{"formula": "tetragonal gamma-lithium aluminium oxide", "case": "(001) face, 14.1 Å thin film", "xc": "revTPSS", "electron affinity [eV]": 2.3}
{"formula": "GaAl3PAs3", "sg": "R3m", "case": "(11-20) surface, 6.0 Å film", "xc": "PBE+D3(BJ)", "electron affinity [eV]": 4.9}
{"formula": "BaSrF4", "sg": "R-3m", "case": "(11-20) surface, 6.4 Å film", "xc": "HSE06@PBE", "electron affinity [eV]": 0.8}
{"formula": "zinc-blende BeS", "sg": "F-43m", "case": "(110) surface, 15.5 Å film", "xc": "PBE", "electron affinity [eV]": 3.7}